First-principles data

* CoNiB₂ (space group Amm2): DFT-PBEsol lowest zone-center optical phonon frequency (negative if imaginary) 242.5 cm-1